Computed values

[r2SCAN+rVV10] α-cristobalite SiO2(101) with 4.9 single silanols per nm², band of the torsion of OH bonded to Hf (one mode per cell) at the reacting site before the step Hf-O-H* + Ti(OMe)4 → Hf-O-Ti(OMe)3* + MeOH (earlier: HfCl4 binds at O-H and loses Cl as HCl, then H2O replaces the grafted group's Cl with OH, releasing HCl (three times)), 1.6 nm² cell (remark: such values missed their lab check in r2SCAN+rVV10; less sure, as it couples to atoms that were held): vibrational frequency in the harmonic approximation = 429 1/cm, vibrational wavenumber in the harmonic approximation with hydrogen exchanged for deuterium = 328 1/cm